Simulation summary

Al3 Pt1 Ti2 in Cmmm
functional: HISS
lowest optical phonon at the zone centre (negative if imaginary): 123.9 cm⁻¹

Ni1 Ti2 W1 in P4/mmm
functional: r²SCAN
lowest optical phonon at the zone centre (negative if imaginary): 149.2 cm⁻¹

Rb3SeO4F in P-43m
functional: GGA-PBEsol
lowest optical phonon at the zone centre (negative if imaginary): 39.50 cm⁻¹
mean electronic relative permittivity: 2.372
long-wavelength refractive index (mean over directions): 1.540
birefringence (extraordinary less ordinary index): 0.000

Al1 Cu1 Ga2 Ge2 Sc3 in Amm2
functional: GGA-PBEsol
lowest optical phonon at the zone centre (negative if imaginary): 114.0 cm⁻¹
electron-phonon coupling constant λ: 0.380
electrons' mean free path at 300 K: 5.517 nm